Calculated properties

- CH2CH* dissociation to CH2C* + H* at the (111) surface of platinum: harmonic transition-state theory on RPBE//rev-vdW-DF2 log10(k_1/s⁻¹), forward step, T = 200 °C 7.9, log10(k_1/s⁻¹), forward step, T = 300 °C 8.8, log10(k_1/s⁻¹), forward step, T = 400 °C 9.5, lg(k_rev/s⁻¹) at 300 °C, site-normalised, unit coverages 6.3
- Si_3≡Si• defect near the interface of the HfO2/SiO2/Si(001) stack, 0.6 Å into the Si from interface 4, the lower (001) face of Si against SiO2, total charge 0, reaction: Si-H + H2O → Si-OH + H2: RPBE (remark: one path at one site in one model; an end point may not be fully relaxed; the path dips below its start; not checked against measurements) IS energy vs. isolated neutral passivated site + H2O(g) 0.90 eV
- the gas-phase reaction SiCl(CH3)3 + SiH3OSiOSiH3 → Si(CH3)3(SiCl(OSiH3)2), second reactant: a molecular model of a twofold Si, which is a silylene; surface modeled: silica: ωB97X-D3(BJ) Hirshfeld charge on the less positive Si at the reaction site in the product 0.30 e, Hirshfeld charge on the more positive Si at the reaction site in the product 0.40 e
- Ga2PtLi (Fm-3m): r²SCAN (remark: not checked against measurements) Fermi surface area (both spin channels included) 27.8 Å⁻², average carrier speed at the Fermi level 12.0 ×10⁵ m/s, density of states at the Fermi level 0.215 states/(eV atom)
- amorphous Hf2Si2O5N2, reaction Hf-O + H2O → Hf-OH + H-O of one molecule with one Hf-O bond, at one 2.11 Å bond picked as typical, with the attacked Hf bonded to 4 O and 2 N, and the leaving O to 1 Si and 2 Hf at angles of 97° and 100° to the bond: transition-state theory on r2SCAN+rVV10 (remark: not checked against measurements; a learned potential made the glass; other bonds change too; the search is unsure in glasses with a metal; rough, as the saddle's unstable mode wasn't resolved; the attacked bond doesn't fully break; a higher saddle may lie on the way; no tunnelling or back reaction) log10(r/s⁻¹) for the per-bond rate r at 400 °C and an equilibrium gas pressure of 1 bar -4.5, log10(r/s⁻¹) for the per-bond rate r at 900 °C and an equilibrium gas pressure of 1 bar -0.8
- gaseous Ni(dmamp)2⁻, doublet, anion of: bis(1-dimethylamino-2-methyl-2-propoxo)nickel: ωB97X-D3(BJ) zero-point energy 10.844 eV
- W (Pm-3n), F migration by the interstitial mechanism: PBEsol on rescaled r2SCAN geometries (remark: not checked against measurements) classical energy barrier to three-dimensional migration (no ZPE) 0.62 eV, E_m for 3D diffusion (incl. r2SCAN ZPE) 0.61 eV
- atomic F adsorbed on TiN(111), with a full layer of O in the places of the next N, coverage of 1.08 nm⁻²: rev-vdW-DF2 (remark: not checked against measurements; an idealized termination; a bond of the surface opens) E_ads (negative for stable adsorption) -5.13 eV, E_ads (vs. ½ F2) -3.95 eV
- O–O-preserving pathway for Ge–N cleavage by H2O2(aq) in a Ge(OH)3-NHGe(OH)3 cluster representing the oxidized surface of germanium nitride, extra explicit waters: 3, etchant: 1 M, mechanism: associative: r2SCAN-D4/SMD//B3LYP-D4 (remark: this method missed its lab check; in ωB97M-V/SMD it lies below a neighboring minimum, so is no barrier from that side) first transition-state free energy with respect to infinitely separated reactants (germanium–oxygen bond formation and hydrogen transfer, 25 °C) 25.4 kJ mol⁻¹
- HfO2, polar orthorhombic phase (Pca21), biaxially strained (0%) (011) film, monodomain state, direction 1 the long axis and direction 3 the polar axis, with P measured from fluorite: DFT-LDA (remark: not checked against measurements) piezoelectric modulus d33,f of a laterally clamped film along the surface normal -1.31 pm/V
- gaseous BMe3(OH2), name: aquatrimethylboron: B2GP-PLYP-D3(BJ)//ωB97X-D3(BJ) (remark: not checked against measurements; the ion is at best metastable; a dipole-bound anion wouldn't show in this basis) adiabatic EA (anion relaxes to weakly associated fragments) -0.59 eV
- gas-phase reaction BiMe2(OMe) → BiMe2 + OMe: PBE0-D3(BJ) (remark: not checked against measurements) reaction enthalpy for bond cleavage at 298 K 234.6 kJ mol⁻¹, entropy of reaction at 298 K and 1 bar 163 J/(mol K)